Simulation summary

compound & space group & system & theory & remark & result \\
\hline
OH-terminated a-SiO2, reconstructed, then dosed with HCl at 0.7 nm⁻² & - & recoil ejection of H from the surface, kick along the outward normal to the H atom and not to its ligands, which has 1 H-Cl bond to the surface or its ligands and lies 0.71 Å below the highest atom, 1.45 nm² cell at 0 K, one trajectory after a recoil of 6.091 eV & r2SCAN molecular dynamics & a learned potential made the glass & off-normal flight angle at the point of H escape 68 degrees; lateral kinetic energy of the H atom as it clears the surface 1.11 eV; total kinetic energy of the slab atoms at the moment the H comes clear 0.19 eV; largest displacement of any substrate atom when the hydrogen atom breaks free of the surface 0.13 angstrom \\
the gas-phase dissociative electron attachment e⁻ + NbCl5(SMe2) → NbCl5⁻ + Me2S & - & - & ωB97M-V//ωB97X-D3(BJ) & not checked against measurements & minimum energy thermochemically required for the reaction at 0 K -2.56 eV \\
monoclinic HfO2 & P21/c & C on O's site next to Sn on Hf's site, charge -1, spin 1/2, on the O site with 4 Hf at a mean 2.20 Å, about C1 symmetry, nucleus: O with 4 Hf at 2.14 to 2.23 Å, 2.73 Å from the atom with the most spin & HSE06 & this charge is never the stable one & principal component of A(¹⁷O) with the smallest absolute value -3.24 MHz; intermediate-magnitude principal value of the ¹⁷O hyperfine tensor -3.35 MHz; largest-magnitude principal value of the ¹⁷O hyperfine tensor -14.7 MHz; core contribution to the ¹⁷O Fermi contact term 2.79 MHz \\
Ru & P63/mmc & S migration by the interstitial mechanism, at the highest saddle for diffusion in three dimensions, S next to 3 Ru & r2SCAN & - & nearest S–Ru separation 2.00 angstrom; shortest distance from S to any Ru site of the undistorted host lattice 1.56 angstrom; sulfur hopping distance 2.13 angstrom \\
Si0.5Ge0.5(100)-(2×1):Cl (one Cl per dimer atom) & - & etch step (*Si)GeCl3 → *SiCl + GeCl2(g) (GeCl2 leaving; once the site has reacted with 2 Cl2), at the Ge that starts bonded to Cl at 2.18, Cl at 2.18, Cl at 2.20, Cl at 2.77 and Si at 2.53 Å, whose 2.18 Å bond breaks, whose 2.53 Å bond breaks, 1.22 nm² cell & RPBE//r2SCAN+rVV10 & r2SCAN+rVV10 missed its lab check on barriers; a lower path may exist; includes the strain of a crowded layer; one random arrangement of the alloy & reaction barrier height 0.30 eV \\
monoclinic O2Zr & - & Nb_Zr-Ge_Zr pair, charge 0, spin 1/2, about C1 symmetry, nucleus: O with 1 Ge at 1.84 Å and 2 Zr at 2.07 to 2.17 Å, 1.84 Å from the atom with the most spin & HSE06 & this charge is never the stable one & integrated p spin density inside the atomic PAW sphere 0.066 electrons \\
single Zn atom on free-standing ML 1H-MoTe2 with one empty Te column & - & - & rev-vdW-DF2 on r2SCAN+rVV10 geometries & the same calculation in r2SCAN+rVV10 missed its lab check; at its deepest site the atom has taken the place of one Mo, which it pushed off & depth of the deepest binding site below the free-atom energy (positive if bound) 0.51 eV; energy change from an adatom on the pristine sheet to the most stable site -0.36 eV \\
amorphous InGaZnO4 slab bearing 6.9 OH per square nanometer of surface & - & band of the bend of OH bonded to two Zn (the lower in wavenumber of 2 such; one mode per cell) at the reacting site after the step O-H* + O-SiH2(NEt2)* → (O)2SiH2* + HNEt2 (earlier: SiH2(NEt2)2 binds at O-H and loses NEt2 as HNEt2), in-plane cell area of 1.2 nm² & PBEsol & not checked against measurements; one small patch, and a learned potential made the glass; the product may have lower forms & surface-normal component of the infrared intensity per cell 0.0 km/mol \\
amorphous In-Ga-Zn oxide (In:Ga:Zn = 3:2:1) & - & O atom (bonded to 2 Ga and 1 Zn; 2.86 Å from the defect) at an O vacancy with one H 2.9 Å away (charge -1; as H on metal; the missing O was bonded to 1 In, 1 Ga and 2 Zn; the metals nearest to the vacant site are Ga at 1.7 Å, In at 1.9 Å, Zn at 2.2 Å, Zn at 2.3 Å and In at 3.6 Å) & LAK on r2SCAN geometries & such values missed their lab check; a learned potential made the glass; it may ionize in a larger cell; metals trap two of the electrons, and in HSE06 such forms are almost never as stable as charge +1 & electric quadrupole coupling constant C_Q of the O-17 nucleus 4.70 MHz \\
otherwise hydrogen-terminated Si(110) surface & - & band of the Si-H stretch of SiH bonded to three Si (4 modes per cell) at the reacting site after the step GeCl4(g) → GeCl3* + Cl* (at two bonded surface atoms (bare Si and bare Si)), in-plane cell area of 1.3 nm² & PBEsol & not checked against measurements; the product may have lower forms & surface-normal component of the infrared intensity per cell 8.0 km/mol \\
amorphous In-Ga-Zn oxide (In:Ga:Zn = 1:1:4) & - & Zn atom (bonded to 4 O; 2.98 Å from the defect) at interstitial H (charge -1; as a hydroxyl; nearest metals Ga at 2.5 Å, Zn at 2.6 Å, Zn at 2.6 Å, Zn at 2.9 Å and Ga at 2.9 Å) & r2SCAN & such values missed their lab check; a learned potential made the glass; it may ionize in a larger cell; metals trap two of the electrons, and in HSE06 such forms are almost never as stable as charge +1 & ⁶⁷Zn quadrupole coupling C_Q (eQV_zz/h) 15.3 MHz; EFG asymmetry parameter η 0.71 \\
tetragonal O3SrTi & I4/mcm & point defect Pt_Ti, charge -1, spin 1/2, about C1 symmetry, nucleus: Ti with 6 O at 1.81 to 2.06 Å, 3.94 Å from the atom with the most spin & HSE06 & hardly checked against measurements for such a metal; some of the distortion may be the host's own & principal value of A(⁴⁷Ti) with the smallest magnitude -5.31 MHz; intermediate-magnitude principal value of the ⁴⁷Ti hyperfine tensor -5.98 MHz; ⁴⁷Ti hyperfine matrix eigenvalue with the largest absolute value -10.9 MHz; core correction A_1c to the isotropic ⁴⁷Ti HFCC 3.24 MHz \\
amorphous In-Ga oxide (In:Ga = 1:1) & - & Ga atom (bonded to 5 O at 1.87 to 2.16 Å), defect-free, quenched sample 8 & r2SCAN with semicore states & such values missed their lab check; a learned potential made the glass & ⁷¹Ga quadrupole coupling constant (C_Q) -17.9 MHz \\
4H-CSi & - & complex formed by a substitutional vanadium impurity at the silicon site and a substitutional fluorine impurity at the carbon site, 4H polytype, charge -1, spin 3/2, on the hexagonal site of Si and the quasi-cubic site of C, about Cs symmetry, nucleus: Si with 3 C at 1.86 to 1.93 Å, 2.77 Å from the atom with the most spin, mean of 2 alike & PBEsol on HSE06 geometries & the isotropic part lacks core polarization & ²⁹Si isotropic hyperfine coupling constant -33.5 MHz; silicon-29 dipolar hyperfine coupling constant (A∥ − A_iso)/2 -5.52 MHz \\
cubic O3Y2 & Ia-3 & V_Y-F_O pair, charge -1, spin 1/2, on the Y site with 6 O at a mean 2.28 Å, about C1 symmetry, nucleus: Y with 6 O at 2.21 to 2.37 Å, 2.28 Å from the atom with the most spin & HSE06 & this charge is never the stable one; the isotropic part lacks core polarization & smallest-magnitude principal component of A(⁸⁹Y) 7.27 MHz; ⁸⁹Y HFC principal value (middle in magnitude) 7.62 MHz; largest-magnitude principal value of the ⁸⁹Y hyperfine tensor 7.91 MHz \\
CoSi & P213 & decohesion between adjacent (110) planes, B20-type structure, d = 0.39 Å across the cleaved interlayer, both faces ending in Si & r2SCAN & r2SCAN probably overstates the clean faces' magnetism & largest local moment μ_max in the unrelaxed, widely separated halves 1.12 μ_B \\
an O vacancy with added N near the interface of amorphous Al2O3 on bixbyite In2O3(001) & - & 7.3 Å into the bixbyite In2O3 from interface 1 & HISS & one site in one model; a metastable level in HSE06; the defect moves or rebonds away from this site; includes a wider rearrangement of the stack; an unsure charge correction; the same calculation in HSE06 missed its lab check & thermodynamic charge transition level ε(+4/+3) above the valence-band maximum of bixbyite In2O3 2.32 eV \\
CH2C(C)NCCHN* → CHC(C)NCCHN* + H* on Co/Si-terminated CoSi2(110) & - & - & harmonic transition-state theory on RPBE//rev-vdW-DF2 & - & log10 k_fwd (s⁻¹) at 200 °C 7.6; log10 k_fwd (s⁻¹) at 300 °C 8.6; log10 k_fwd (s⁻¹) at 400 °C 9.3; log₁₀(k_−1/s⁻¹), reverse step, per site with θ = 1 for each reacting adsorbate, T = 300 °C 9.8 \\
N vacancy near the SiO2/Al0.25Ga0.75N interface, polar faces of Al0.25Ga0.75N & - & 3.2 Å inside Al0.25Ga0.75N from its N-polar (000-1) interface with SiO2 (interface 2), bonded to 2 Al and 2 Ga & HSE06 & one site in one model; this method missed its lab check & isotropic hyperfine coupling constant A_iso of the 69Ga nucleus with the most spin density, charge state +2 365.6 MHz \\
the reaction SiH3Cl* → SiH3* + Cl* on Si-terminated TaSi2(10-12) precovered with 7.9 Br per nm² & - & 1.53 nm² cell & rev-vdW-DF2 & this method missed its lab check on clean surfaces' barriers; the surface itself rearranges; the layer rearranges into a lower form than its reference; an adsorbed state may be short-lived; the layer has a lower arrangement that the search missed; the layer rearranges into a higher form than its reference, and a lower one may exist; may include a further rebuilding of the surface & reverse E_a relative to isolated adsorbed products 0.63 eV \\
reaction AlH(acac)* → AlH* + acac* on Al/Cu-terminated η2-CuAl(001) (axes b < c < a) & - & acac: acetylacetonate & RPBE//rev-vdW-DF2 & a much lower path may exist; DFT didn't follow the whole path & activation barrier relative to the adsorbed reactant 1.25 eV \\
Sb substituting for the Si of a Si dangling bond with three N back-bonds near the interface of Si3N4 on the polar faces of GaN & - & 1.0 Å into amorphous Si3N4 from interface 2 (N face, (000-1), of GaN) & HSE06 & one site in one model; one charge is only metastable; the glass itself may hold the carrier; this method missed its lab check & E(0/-2) − E_V, with E_V of GaN 4.14 eV; E(-1/-2) − E_V, with E_V of GaN 4.05 eV \\
AlN & - & H_i-Zn_Al pair, net magnetization 0 μB (q = 0), 1 μB (q = -1), metastable geometry for q = 0 & DD-r2SCAN & one charge is never the lowest (negative U); one vibration describes it poorly; from an extrapolated curve; such values missed their lab check & dimensionless Huang–Rhys coupling constant S for the defect relaxing in charge state -1 from its charge 0 geometry 89 \\
the gas-phase oxidative addition CuCp + SiH4 → CuH(SiH3)Cp & - & - & PBE0-D3(BJ)//ωB97X-D3(BJ) & the same calculation in ωB97M-V missed its lab check on activation energies; part of the path wasn't followed, so the barrier may be higher & enthalpy of activation at 298 K from the separated reactants, triplet pathway 158.4 kJ/mol \\
F diffusion along the Σ19 (116)[1-10] symmetric tilt grain boundary in bcc W & - & - & r2SCAN & this method missed its lab check & energy of F in the substitutional position above its ground-state configuration there 0.75 eV; energy difference between the substitutional F–vacancy pair on W sites and the most stable state of F there 0.74 eV; excess energy of F on an interstitial site over the most favorable F configuration there 0.00 eV \\
beta-Ga2O3 & C2/m & Zr on Ga's site next to a vacancy of Ga, on the Ga site with 4 O neighbours at a mean 1.84 Å and the Ga site with 6 O neighbours at a mean 2.00 Å, net spin 1 μB at charge -1 and 0 μB at charge -2, in a metastable form at charge -1 and -2 & HSE06 & one charge is never the lowest (negative U); such values missed their lab check & ΔE_rel at q = -1, initial geometry q = -2 1.22 eV; dimensionless Huang–Rhys coupling constant S for the defect relaxing in charge state -1 from its charge -2 geometry 29; effective phonon energy at charge -1, -1/-2 configuration coordinate 36 meV; ΔE_rel at q = -2, initial geometry q = -1 1.30 eV; dimensionless Huang–Rhys coupling constant S for the defect relaxing in charge state -2 from its charge -1 geometry 29; effective phonon energy at charge -2, -1/-2 configuration coordinate 40 meV \\
α-Al2O3 & R-3c & Re on Al's site, charge +2, spin 1, about C1 symmetry, nucleus: O with 1 Re at 1.90 Å and 3 Al at 1.90 to 2.11 Å, 1.9 Å from the atom with the most spin & r2SCAN on HSE06 geometries & in a test radical the isotropic part was over 25% off the all-electron value & isotropic ¹⁷O HFCC -5.23 MHz; anisotropic part b of the ¹⁷O hyperfine interaction (A∥ = a_iso + 2b) -6.16 MHz \\
hydroxylated hexagonal La2O3(0001), with 10.0 OH per nm² & - & O atom (in C6H19N3OTa; bonded to H and Ta, and to 2 La of the surface; donating an H bond to O) of the adsorbed product of the step O-Ta(NMe2)4* + H2O → O-Ta(NMe2)3(OH)* + HNMe2 (earlier: Ta(NMe2)5 binds at O-H and loses NMe2 as HNMe2), coverage 0.83 per nm² & r2SCAN ΔSCF on r2SCAN+rVV10 geometries & its lab check passed, but had no case like this; one of several forms of this termination; the surface is metastable, as it has a lower form; the product may have lower forms; a little less sure, as it converged slowly & O 1s core ionization energy (relative to the vacuum level of the surface with no adsorbate, calibrated using one experimental peak) 534.67 eV \\
GaP & - & H_i-Si_Ga pair, charge +1, spin 1/2, about C3v symmetry, nucleus: Ga with 4 P at 2.34 to 2.37 Å, 6.49 Å from the atom with the most spin, mean of 3 alike & PBEsol on HSE06 geometries & this charge is never the stable one; the isotropic part lacks core polarization & ⁶⁹Ga isotropic hyperfine coupling 51.8 MHz; b(⁶⁹Ga) (axial hf term, A∥ = a + 2b) 2.95 MHz \\
elementary step Rh(hfac)(CO)2* → Rh(hfac)(CO)* + CO* on Al-precovered Rh(211) (5.6 Al/nm²) & - & 1.78 nm² cell, hfac: hexafluoroacetylacetonate & harmonic transition-state theory on r2SCAN+rVV10//rev-vdW-DF2 & the same calculation in rev-vdW-DF2 missed its lab check on clean surfaces' barriers; the slab's lower magnetic state isn't used; may be too fast, as any rise to the separated fragments isn't counted & log₁₀ of the surface reaction probability per collision from the gas phase at 300 °C 0.0 \\
rutile O2Sn & - & point defect Cd_Sn, net magnetization 2 μB (q = 0), 1 μB (q = -1) & HISS & such values missed their lab check & vertical luminescence energy for conduction-band electron capture, initial defect charge 0 1.03 eV; vertical optical ionization energy, electron to the conduction band, initial charge state -1 3.53 eV; vertical emission energy for radiative hole capture at charge state -1 0.52 eV; Franck-Condon photoionization energy for hole release from charge 0 3.02 eV \\
diffusion of the pair of substitutional Cu and a vacancy on Ti sites along the Σ3 (112)[1-10] symmetric tilt grain boundary in rock-salt TiN & - & - & RPBE & not checked against measurements & E_m along [1-10] 2.59 eV; E_m along [11-1] 3.68 eV; migration barrier along the easiest direction, referenced to bulk -0.02 eV; migration barrier in the easiest direction minus the bulk's, plus the segregation energy -1.70 eV \\